- Mn7GaN2 (space group P4/mmm, no. 123): DFT-r2SCAN ρ 6.41 g/cm³, energy above the convex hull of competing phases 0 meV atom⁻¹, cohesive energy 3.86 eV per atom, density of states at the Fermi energy 0.45 per eV per atom